Simulation summary

crystal & case & functional & remark & E$_{seg}$^FS, substitutional solute from bulk WSi$_{2}$ to the WSi$_{2}$ fracture surface (negative = bound) [eV] \\
\hline
Co atom replacing Si at the coincident-lattice interface between tetragonal WSi$_{2}$(110) and the Si-terminated (111) face of 3C-SiC & Γ = 1/0.71 atoms/nm², 4:9 interface supercell, twisted by 0.2°, SiC lattice strained -1.7% and -2.5% & r²SCAN & not checked against measurements; an idealized interface, with no sites tried inside the SiC; may not be fully relaxed & -1.42 \\